{"compound": "ZnCoRuTa", "space_group": "F4̄3m, No. 216", "system": "Ru-site Pt, 1 in 8", "method": "r2SCAN+rVV10", "N(E) within ~0.4 eV of EF [states/eV per atom]": 0.419}
{"compound": "In₂NiY", "space_group": "Cmcm, No. 63", "system": "Ni-site Mn, 1 in 8", "method": "r2SCAN", "N(E) within ~0.4 eV of EF [states/eV per atom]": 0.447, "electron spin polarization in an energy window around EF [%]": -7.65, "net spin magnetisation per cell [μB]": 3.35, "maximum atom-resolved spin moment [μB]": 3.892}
{"compound": "AuCu2In", "space_group": "I-4m2", "system": "neutral In vacancy, 36-atom cell", "method": "PBEsol", "N(E) within ~0.4 eV of EF [states/eV per atom]": 0.302}
{"compound": "Y₈AsP₃Te₄", "space_group": "R3̄m, No. 166", "method": "r2SCAN", "N(E) within ~0.4 eV of EF [states/eV per atom]": 0.347}
{"compound": "Pt₄SrGe₁₂", "space_group": "Im3̄, No. 204", "system": "Ge-site Si, 1 in 24", "method": "N12", "N(E) within ~0.4 eV of EF [states/eV per atom]": 0.476}
{"compound": "GeSi₇C₇Sn", "space_group": "P3m1, No. 156", "system": "Si-site Ga (site 4 of 7), 1 in 21", "method": "HSE06", "N(E) within ~0.4 eV of EF [states/eV per atom]": 0.053}
{"compound": "SnGaMg₆", "space_group": "P4/mmm, No. 123", "system": "neutral Ga on the Mg site (next to 4 Ga and 8 Mg), 32-atom cell", "method": "SCAN+rVV10", "N(E) within ~0.4 eV of EF [states/eV per atom]": 0.370}
{"compound": "Ga₂Ru₃Mg₃B", "space_group": "P31m, No. 157", "system": "Ga-site Hg, 1 in 6", "method": "r2SCAN+SOC", "N(E) within ~0.4 eV of EF [states/eV per atom]": 0.577}
{"compound": "Cu₄Mg₂Ca", "space_group": "I4/mmm, No. 139", "system": "neutral Ca on the Mg site, 28-atom cell", "method": "r2SCAN+D3(BJ)-ATM", "N(E) within ~0.4 eV of EF [states/eV per atom]": 0.367}
{"compound": "ZrMoN2", "space_group": "P-6m2", "system": "S substituting for N (next to 3 Mo and 2 Zr), 1 in 16", "method": "HSE06", "N(E) within ~0.4 eV of EF [states/eV per atom]": 0.299}
{"compound": "Fe₆MgP₄", "space_group": "P6̄m2, No. 187", "system": "Fe-site Zn (11-fold site), 8.33% Zn", "method": "PBEsol", "N(E) within ~0.4 eV of EF [states/eV per atom]": 0.813, "electron spin polarization in an energy window around EF [%]": -12.49, "net spin magnetisation per cell [μB]": 2.385, "maximum atom-resolved spin moment [μB]": 0.980}
{"compound": "VTaHfSi₆", "space_group": "P2, No. 3", "system": "Si-site Ga (next to 1 Hf, 5 Si, 1 Ta and 3 V), 1 in 24", "method": "OFR2", "N(E) within ~0.4 eV of EF [states/eV per atom]": 0.296}